Simulation summary

Within r2SCAN with half a core hole, an O atom (neighbours Ga at 1.88 Å (which has 5 O), In at 2.08 Å (5 O), In at 2.10 Å (6 O)) in In-Ga-Zn oxide (amorphous, 3:2:1 metal atomic ratio) (quenched, defect-free, sample ID 8, 1 eV broadening applied, energy calibrant: measured ZnO peak) (remark: such values missed their lab check; a learned potential made the glass) is found to have an E_onset (O K-edge, σ = 0.25 Mb) of 531.54 eV, a spectral centroid E_c of the oxygen K-edge absorption in the range 528 to 548 eV of 538.87 eV, a X-ray absorption peak energy E_p (O K edge, 1st of 4 peaks) of 533.3 eV, a position of the 2nd of 4 oxygen K-edge absorption peaks of 535.7 eV, an O K-edge XANES peak position (peak 3 of 4) of 537.6 eV and an oxygen K-edge absorption peak energy (4th of 4 peaks) of 540.5 eV.